HSE predicts that Ir_Al in zinc-blende AlAs has a closest iridium–arsenic distance, charge state +2 of 2.38 angstrom, a displacement of Ir from the lattice site in charge state +2 of 0.05 angstrom, a closest iridium–arsenic distance, charge state 0 of 2.39 angstrom, a displacement of Ir from the lattice site in charge state 0 of 0.23 angstrom, a closest iridium–arsenic distance, charge state -1 of 2.43 angstrom and a displacement of Ir from the lattice site in charge state -1 of 0.02 angstrom.